{"compound": "keatite (silicon(IV) oxide)", "system": "V_{O}[0] defect (site 3 of 3), oxygen-rich, 36 atoms/cell", "method": "r²SCAN", "formation energy [eV]": 5.70}
{"compound": "cadmium diiodide (CdI2)", "system": "V_{I}[0] defect in a sheet, iodine-rich, 36 atoms/cell", "method": "r²SCAN", "formation energy [eV]": 2.99}
{"compound": "Lu4PtCd", "space_group": "No. 216", "system": "V_{Cd}[0] defect, 24-atom supercell, referenced to the pure elements", "method": "SOGGA", "remark": "doubtful: it includes the strain energy of another functional's geometry", "formation energy [eV]": 2.17}
{"compound": "TaRh2", "space_group": "No. 194", "system": "V_{Rh}[0] defect (14-fold site), rhodium-rich, 36 atoms/cell", "method": "HSE", "remark": "doubtful: it includes the strain energy of another functional's geometry", "formation energy [eV]": 2.43}
{"compound": "Rb4MnBr6", "space_group": "No. 167", "system": "V_{Rb}[0] defect (6-fold site), 44-atom supercell, referenced to the pure elements", "method": "r2SCAN+rVV10", "formation energy [eV]": 4.26}
{"compound": "Fe2NiGa", "space_group": "F-43m", "system": "neutral Fe-on-Ga antisite, 32-atom cell, from the pure elements", "method": "r²SCAN", "formation energy [eV]": 0.51}
{"compound": "CaNi3Al2", "space_group": "No. 191", "system": "V_{Ca}[0] defect, 36-atom supercell, referenced to the pure elements", "method": "DFT-LDA", "remark": "doubtful: it includes the strain energy of another functional's geometry", "formation energy [eV]": 2.68}
{"compound": "Cs2IrPdO6", "space_group": "No. 164", "system": "Pd_{i}[0] defect, 30-atom supercell, referenced to the pure elements", "method": "PET-OMat-S (machine-learned potential)", "remark": "not the ground state", "formation energy [eV]": 0.62}
{"compound": "Lu3Pd4", "space_group": "No. 148", "system": "V_{Pd}[0] defect (site 2 of 3), lutetium-rich, 28 atoms/cell", "method": "r²SCAN", "formation energy [eV]": 0.11}
{"compound": "CaRhCoP2", "space_group": "I-4m2", "system": "neutral Co-on-Rh antisite, 25-atom cell, from the pure elements", "method": "WC", "remark": "doubtful: it includes the strain energy of another functional's geometry", "formation energy [eV]": 0.15}
{"compound": "HfCoAl", "space_group": "P31m", "system": "neutral Hf-on-Al antisite, 27-atom cell, from the pure elements", "method": "GGA-PBEsol", "formation energy [eV]": 1.06}
{"compound": "Y6Si2AsTe3", "space_group": "No. 2", "system": "V_{Y}[0] defect (next to 3 Si and 3 Te), 36-atom supercell, referenced to the pure elements", "method": "r2SCAN+D3(BJ)+SOC", "remark": "doubtful: it includes the strain energy of another functional's geometry", "formation energy [eV]": 4.75}
{"compound": "Ba5Bi2P", "space_group": "No. 2", "system": "V_{Bi}[0] defect, 32-atom supercell, referenced to the pure elements", "method": "PET-OMat-S (machine-learned potential)", "formation energy [eV]": 2.72}
{"compound": "AuSbS2", "space_group": "No. 2", "system": "V_{Sb}[0] defect, 32-atom supercell, referenced to the pure elements", "method": "r2SCAN+D3(BJ)", "formation energy [eV]": 2.22}
{"compound": "ScGaAlN3", "space_group": "No. 186", "system": "Sc_{Ga}[0] defect, 36-atom supercell, referenced to the pure elements", "method": "SevenNet-0 (machine-learned potential)", "formation energy [eV]": -2.38}
{"compound": "ScV2B6", "space_group": "No. 191", "system": "B_{i}[0] defect, 27-atom supercell, referenced to the pure elements", "method": "SevenNet-l3i5 (machine-learned potential)", "formation energy [eV]": 2.02}